NaPdInF$_{6}$ in P$\bar{3}$1c / r²SCAN / net spin moment: 0.2 Bohr magnetons per atom
La4P3Se in Cmmm / r2SCAN+rVV10 / Drude plasma frequency: 3.40 eV / Fermi velocity v$_{F}$ (rms): 6.97 ×10⁵ m/s / resistivity–mean free path product (ρλ): 29.9 ×10⁻¹⁶ Ω m² / smallest principal plasma frequency: 3.34 eV / maximum Drude plasma frequency: 3.46 eV / product of resistivity and electron mean free path along the most favourable axis: 29.0 ×10⁻¹⁶ Ω m²